r2SCAN+rVV10 predicts that the reaction Si-CH3 + H2O → Si-OH + CH4 of one molecule with one Si-CH3 bond in porous OSG (SiCOH) network of composition Si27C18O45H54 with three Si atoms for every two methyl groups (at one 1.84 Å bond picked as typical, with the attacked Si bonded to 3 O and 1 C, and the leaving C to 3 H and 1 Si at angles of 111°, 111° and 111° to the bond, with the molecule beside it, before it reacts) (remark: the glass is a bond-switching model) has a Bader effective charge of the Si being attacked of 3.14 e, a net Bader charge on the departing C of -0.81 e, a Bader charge q of the O from the incoming molecule of -1.26 e and a q_Bader(transferred H) of 0.64 e.

PBEsol on r2SCAN geometries gives an extra Bi atom in organosilicate glass (SiCOH), CH2 bridge fraction 25% (mean over cells' lowest sites) (remark: not checked against measurements; the glass is a bond-switching model) a (2+/+) CTL above the VBM of 0.40 eV, a (+/0) CTL above the VBM of 2.10 eV and a (0/−) CTL above the VBM of 3.54 eV.

B3LYP-D4/C-PCM predicts that the fourth transition state in the aqueous cleavage of the Si-N bond of Si(NH2)3-NHSiH3 (a cluster model of silicon nitride) by OH⁻ with N(CH3)4⁺ (3 further explicit waters, etchant at 1 mol/L, its parts already together, associative path; at this point: H transfer) has a Si–N distance to the leaving group of 1.980 angstrom and an imaginary frequency magnitude of 156 1/cm.

transition-state theory on ωB97M-V//r2SCAN+rVV10 predicts that the reaction N-H* + HfCpCl3 → N-Hf(C5H5)Cl2* + HCl (HfCpCl3 = trichloro(cyclopentadienyl)hafnium) at a full inhibitor layer of acetic acid (bound by AcOH + NH2* → C2H3O2* + NH3; 4.3 per nm²) on amorphous Si3N4, surface groups: 4.3 NH2/nm² + 4.3 NH/nm² (1.16 nm² cell, gas at 10 Pa) (remark: not checked against measurements; its edge-sharing tetrahedra may be unusually reactive; one patch of a glass that a learned potential made; the slab has a lower form; with estimated vibrations) has a log10(net TOF / s⁻¹) at 150 °C, without competing reactions of -11.2, a log10(net TOF / s⁻¹) at 250 °C, without competing reactions of -9.8 and a log10(net TOF / s⁻¹) at 350 °C, without competing reactions of -8.8.

HSE06 on r2SCAN geometries gives an In atom (bonded to 4 O at 2.00 to 2.08 Å) in underdense amorphous InGaZnO4 of density 4.75 g/cm³ (defect-free, quenched sample 3) (remark: such values missed their lab check, which had only other elements; a learned potential made the glass; the sign means little, as η is near 1) a ¹¹⁵In quadrupole coupling C_Q (eQV_zz/h) of -249 MHz.

PBEsol (partly with r2SCAN force constants) + T-matrix and Boltzmann transport gives a tellurium atom occupying an arsenic lattice site in zincblende InAs [F-43m, cubic] (charge +1, no free-carrier scattering, 1e20 defects/cm³) (remark: the same calculation in r2SCAN missed its lab check on dopants that give free carriers; the defect's scattering is probably a little low; the host's gap nearly or wholly closes in this functional) an avg. phonon-defect relaxation rate 1/τ_def (f = 0.5 THz) of 0.041 ns⁻¹, an avg. phonon-defect relaxation rate 1/τ_def (f = 1 THz) of 3.6 ns⁻¹, an avg. phonon-defect relaxation rate 1/τ_def (f = 1.5 THz) of 20 ns⁻¹ and an avg. phonon-defect relaxation rate 1/τ_def (f = 2 THz) of 8.2 ns⁻¹.

r2SCAN+rVV10//rev-vdW-DF2 predicts that CH3CH(CH3)NCHCNC(CH2)CH3* + O* -> CH3CH(CH3)NCHCNC(CH2)CH2* + OH* on Ni (111) (remark: the same calculation in rev-vdW-DF2 missed its lab check; its magnetic state may differ from rev-vdW-DF2's; the barrier may be too low, as DFT didn't follow the whole path) has an ETS − EIS, with the reactants adsorbed separately as the initial state of 1.17 eV.

RPBE predicts that the 77° asymmetrical (-7 1 5)//(0 1 -2) grain boundary in TiSi2 (C54) (with a the shortest axis and c the longest) (remark: not checked against measurements) has a grain boundary formation energy of 1.46 J m-2.

RPBE//rev-vdW-DF2 gives (CH3)3CNH on the Si-terminated (110) surface of Mo5Si3 (remark: the same calculation in rev-vdW-DF2 missed its lab check) a reaction energy to form it from the gases CH4, NH3 and H2 of 3.08 eV.

r2SCAN + Boltzmann transport with a constant relaxation time gives SrAg4Sb2 [R-3m, rhombohedral] (r2SCAN structure) (remark: this method missed its lab check on Hall coefficients for a constant mean free path; the mean Hall coefficient's sign depends on the scattering that is assumed) an ordinary Hall coefficient R0 at 295 K in a weak field parallel to a (negative for electron-like carriers) of -23.6 ×10⁻¹⁰ m³/C, a low-field ordinary Hall coeff. (295 K, B ∥ c, n-type negative) of 68.4 ×10⁻¹⁰ m³/C and an orientationally averaged weak-field ordinary Hall coefficient at 295 K of 7.05 ×10⁻¹⁰ m³/C.

harmonic transition-state theory on rev-vdW-DF2 predicts that acac_ad + HCOOH_ad → Hacac_ad + HCOO_ad on the (321) surface of Mo (Hacac: acetylacetone (enol), acac: acetylacetonate) (remark: this method missed its lab check on barriers; the barrier may be too low, as DFT didn't follow the whole path) has a log10 of the forward rate constant in s⁻¹ at 200 °C, per site at unit coverages of 2.7, a log10 of the forward rate constant in s⁻¹ at 300 °C, per site at unit coverages of 4.2, a log10 of the forward rate constant in s⁻¹ at 400 °C, per site at unit coverages of 5.3 and a log₁₀(k_−1/s⁻¹), reverse step, per site with θ = 1 for each reacting adsorbate, T = 300 °C of 2.7.

optB88-vdW//rev-vdW-DF2 gives the reaction Rh(CH2CHCH2)(CO)2* → Rh(CO)2* + CH2CHCH2* on Si-terminated MnP-type RhSi(011) (axes b < a < c) (remark: this method puts whole depositions too far uphill) a ΔrE for separately adsorbed species of -0.54 eV.

DD-r2SCAN predicts that a defect pair of an oxygen atom occupying a carbon lattice site and a phosphorus atom occupying a silicon lattice site in 4H-SiC (in its lowest form at each charge) (remark: the pair may not be bound; not checked against measurements) has a relaxation volume for q = +3, EF at the VBM of -1.4 Å^3, a trace of the relaxation volume tensor for q = +3, EF at the CBM of 0.0 Å^3, a strain derivative of the defect formation energy, dE_f/dε, for biaxial tension in the (001) plane, q = +3, EF at the VBM of -113 meV/%, a strain sensitivity of the defect formation energy under [100] uniaxial tensile stress, signed minimum over orientations (q = +3, Fermi level at VBM) of -78 meV/% and a formation energy change per unit tensile strain under [100] uniaxial stress, highest value over orientations, q = +3, EF at the valence band maximum of 20 meV/%.

ωB97M-V//ωB97X-D3(BJ) predicts that gaseous CrOCl (name: chlorooxochromium) (remark: not checked against measurements; a ground state's spin is unsure) has an ionization energy (adiabatic) of 9.29 eV.

optB88-vdW//rev-vdW-DF2 predicts that C2H5(a) → CH3CH(a) + H(a) on the Ir(211) facet (remark: not checked against measurements) has a ΔrE for separately adsorbed species of -0.50 eV.

LC-ωPBE-D3(BJ)/SMD//B3LYP-D4 gives HCl-mediated Si–N bond cleavage in the Si(NH2)2F-NHSiH3 cluster model of SiN_x in water (3 further explicit waters, etchant at 1 mol/L, its parts already together, associative path) (remark: this method missed its lab check; probably overstates the barrier, as another protonated group would leave first; ωB97M-V's Si-N barriers are far below those from measured etch rates) a ΔG‡(25 °C, largest rise from reactants or any earlier minimum, incl. off-path) of 121.7 kJ mol⁻¹ and a base-10 logarithm of the per-bond Eyring rate in s⁻¹ at 25 °C and a pre-associated etchant concentration of 1 mol L⁻¹ of -8.5.

rev-vdW-DF2 predicts that the reaction CH3C(CH)CH2* + O* → CH3C(CH)CH* + OH* on W(110) (remark: this method missed its lab check) has an ETS − EIS, with the reactants adsorbed separately as the initial state of 1.28 eV.

RPBE-D3//r2SCAN+rVV10 gives SiCl4 at the mono-F-terminated Si(111) surface, one F per topmost Si (coverage 0.87 per nm², intact) (remark: not checked against measurements; an idealized termination) an electronic adsorption energy ΔE_ads, exothermic negative of -0.25 eV.

r2SCAN+rVV10//rev-vdW-DF2 gives an adlayer of iPr-amd on Co(0001) (1.33 nm² cell, iPr-amd: N,N'-diisopropylacetamidinate) (remark: not checked against measurements) a mean formation energy per adsorbate at 0.8 per nm², referenced to CH4(g), NH3(g) and H2(g) of 6.00 eV.

r2SCAN gives an O atom (bonded to 2 In and 2 Zn; 3.95 Å from the defect) at an O vacancy (charge 0; the missing O was bonded to 2 In and 1 Ga; nearest metals Ga at 1.6 Å, In at 1.9 Å, In at 2.6 Å, Zn at 2.7 Å and Zn at 2.9 Å) in amorphous In-Ga-Zn oxide (In:Ga:Zn = 2:1:1) (remark: such values missed their lab check; a learned potential made the glass) a C_Q(¹⁷O) of -3.63 MHz and an EFG asymmetry parameter η of 0.84.

r2SCAN+rVV10 predicts that a 3-atom Au cluster on bare wurtzite ZnO(10-10) (lowest form found, unreacted with the surface) (remark: this method missed its lab check; the flat form isn't level) has a per-atom dissociation energy of the supported cluster into isolated adatoms of 0.76 eV, a ΔE for detaching one adatom to infinite separation on the surface of 0.52 eV, an E_f/atom, referenced to the bulk metal of 1.29 eV and a cluster binding energy per atom with respect to atoms in vacuum (> 0 if bound) of 2.53 eV.

r2SCAN+rVV10 on rev-vdW-DF2 geometries gives an ordered monolayer of the thiol C18H38S (R-SH → RS* + H*, R = octadecyl, H* on a surface anion) on bare (10-10) surface of GaN (3.04 molecules per nm², 1 per cell) (remark: this kind of calculation missed its lab check; such changes were mostly too negative) a vacuum level shift ΔE_vac on coating, excluding band bending of -0.15 eV.

harmonic transition-state theory on RPBE//rev-vdW-DF2 gives the reaction IrH(PF3)4* + H* → Ir(PF3)4* + H2* on Si-terminated IrSi(011) (axes b < a < c) a log10 of the forward rate constant in s⁻¹ at 200 °C, per site at unit coverages of 3.4, a log10 of the forward rate constant in s⁻¹ at 300 °C, per site at unit coverages of 5.1, a log10 of the forward rate constant in s⁻¹ at 400 °C, per site at unit coverages of 6.3 and a log₁₀(k_−1/s⁻¹), reverse step, per site with θ = 1 for each reacting adsorbate, T = 300 °C of 8.2.

r2SCAN predicts that an In atom (bonded to 5 O; 1.98 Å from the defect) at an O vacancy (charge +2; the missing O was bonded to 1 In and 3 Zn; nearest metals Zn at 1.7 Å, In at 2.0 Å, Zn at 2.6 Å, Zn at 3.1 Å and Zn at 3.2 Å) in amorphous In-Zn oxide (In:Zn = 1:3) (remark: such values missed their lab check, which had only other elements; a learned potential made the glass; the sign means little, as η is near 1) has a ¹¹⁵In quadrupole coupling C_Q (eQV_zz/h) of 59 MHz and an EFG asymmetry parameter η of 0.96.